Calculated properties

Crystal & Symmetry & System & Theory & Remark & Formation energy E_f [eV] \\
\hline
Pb6SSe4Te & P1 & neutral S-on-Pb antisite (next to 6 Se), 36-atom cell, chemical potentials of the pure elements & DFT (r2SCAN) & - & 3.0 \\
Sn3Ge12Si & P3m1 & neutral Sn vacancy defect (site 3 of 3), 48-atom cell, chemical potentials of the pure elements & vdW-DF3-opt1 & doubtful: it includes the strain energy of another functional's geometry & 1.6 \\
YAuIn & P31m & neutral Au vacancy defect (next to 6 In and 3 Y), 27-atom cell, chemical potentials of the pure elements & MS-B86bl & doubtful: it includes the strain energy of another functional's geometry & 1.8 \\
Hf2Mo3Cr & R-3m & neutral Cr-on-Mo antisite, 24-atom cell, chemical potentials of the pure elements & r2SCAN+rVV10 & - & 0.5 \\
TiRh6Al5 & Cmmm & neutral Al vacancy defect (site 3 of 3), 36-atom cell, chemical potentials of the pure elements & PET-OMat-S (machine-learned potential) & - & 1.9 \\
ZrNi3Ge2Si2 & Pm & neutral Si-on-Ge antisite (6-fold site), 32-atom cell, from the pure elements & DFT (PBEsol) & - & -0.8 \\
Cd2Zn2S3Se & Fmm2 & neutral native S interstitial, 32-atom cell, chemical potentials of the pure elements & PET-MAD-S 1.6 (machine-learned potential) & - & 1.4 \\
YCuAs2 & C2/m & neutral native Cu interstitial, 32-atom cell, chemical potentials of the pure elements & DFT (r2SCAN) & doubtful & 0.4 \\
Y2Ni4ZnAs3 & P-4m2 & neutral Ni vacancy (site 3 of 3), 30-atom cell, from the pure elements & r2SCAN+rVV10 & - & 0.5 \\
Sc4InAlN6 & Pmm2 & neutral Sc-on-Al antisite, 48-atom cell, from the pure elements & DFT (PBEsol) & - & -1.9 \\
BaThP2O8 & C2/c & neutral O vacancy defect (site 3 of 4), 48-atom cell, chemical potentials of the pure elements & r2SCAN+D3(BJ)-ATM & doubtful: the cell isn't fully relaxed & 5.1 \\
Hg3Zn5S4Se4 & Pm & neutral Hg-on-Zn antisite (site 2 of 5), 32-atom cell, from the pure elements & DFT (PBEsol) & - & 1.2 \\
Ta3W3Mo & Cm & neutral Ta vacancy defect (site 1 of 3), 28-atom cell, chemical potentials of the pure elements & hybrid DFT (HSE06) & doubtful: it includes the strain energy of another functional's geometry & 4.0 \\
Hf3SiO8 & P-43m & neutral O vacancy defect (4-fold site), 48-atom cell, chemical potentials of the pure elements & DFT (PBEsol) & - & 6.0 \\
rhombohedral ScF3 & R-3c & neutral interstitial H, 32-atom cell, Sc-rich growth conditions & DFT (r2SCAN) & doubtful: it includes the strain energy of another functional's geometry & 2.3 \\
Rb4Fe2S5 & P-1 & neutral interstitial Cu, 44-atom cell, chemical potentials of the pure elements & SevenNet-0 (machine-learned potential) & not the ground state; doubtful: it relaxed to a cell whose proportions differ from the given one's by over 8% & 0.4 \\